First-principles data

[r²SCAN+rVV10] Y4CSb2 (I4/mmm): total DOS at the Fermi energy calculated with SOC = 0.71 per eV per atom
[DFT-r2SCAN] KPuTiO6 (P-31c): modulus of the Pu atomic spin moment with SO coupling = 1.05 μB
[r²SCAN+U] Rb2Np2O7 (Imma): formation enthalpy = -2.80 eV/atom; vs experiment: Rb2Np2O7 (phase not stated): formation enthalpy = -2914 kJ/mol (298.15 K)
[DFT-r2SCAN] magnesium thiogallate (MgGa2S4) (I-4): ab-plane hole mass = 1.7 m_e, m_h* along c = 1.5 m_e
[DFT-r2SCAN] PtGe13Si17P (P1): electronic DOS at the Fermi energy = 0.15 per eV per atom
[DFT-r2SCAN] K4EuSi3O9 (Ama2): V/N = 15.3 Å³ per atom
[DFT-r2SCAN] CrPd14Au (P4/mmm): ρλ product along the least favorable axis = 9.03 ×10⁻¹⁶ Ω m², spin polarisation of the current = 3 %
[DFT-r2SCAN] Y4P3Te (P6_3/mmc): reflectance at a wavelength of 450 nm = 36 %, reflectance at a wavelength of 550 nm = 31 %, reflectance at a wavelength of 633 nm = 30 %, reflectance at a wavelength of 650 nm = 29 %
[DFT-r2SCAN] MnCo10B3 (Fm-3m): N_3d(E_F) of Mn in states/(eV·Mn atom) = 0.47, N_3d(E_F) of Co in states/(eV·Co atom) = 1.02, N_2p(E_F) of B in states/(eV·B atom) = 0.24
[r²SCAN with spin–orbit coupling] Cs2Sc2Sb2O7 (P-3m1): valence-band spin-splitting energy = 0.00 meV, coefficient α of the SOC-induced valence-band spin splitting = 0.00 eV Å, SOC-induced conduction-band spin splitting = 0.00 meV, spin-splitting coefficient α for conduction electrons = 0.00 eV Å
[DFT-r2SCAN] NaCu4S4 (P-3m1): ħω_p (intraband, unscreened) = 2.87 eV, minimum unscreened plasma energy over polarizations = 0.24 eV, position of the lowest plasmon resonance = 1.52 eV, above-plasmon transparency window width = 0.68 eV, total solar absorptance of an opaque surface = 67 %, luminous transmittance of a 10 nm thick film = 81 %
[r²SCAN+U] Fe2ZrF8 (C2/m): pressure derivative of the band gap = -7.6 meV/GPa, calculated dE_g/d ln V = 0.38 eV, calculated change in the smallest direct energy gap per unit volumetric strain = 0.38 eV, log-log slope of magnetic moment versus volume = 0.01, bulk modulus = 50.0 GPa